Compound  Theory  Result
interface between CoAl(110) and B-terminated aluminium diboride-structured YB2(0001)  r2SCAN+rVV10  work of separation 4.96 J/m²; work of adhesion (at most twice the metal's surface energy) 4.96 J/m²; contact angle 31 degrees; spacing 1.77 Å
AlSb0.6875As0.3125/Al0.0625Ga0.9375As0.3125Sb0.6875 (substrate: GaSb(001))  HSE06 + spin-orbit coupling  electron barrier from the first layer into the second -0.509 eV; hole barrier from the first layer into the second -0.454 eV; calculated first layer's gap 1.368 eV; calculated second layer's gap 0.405 eV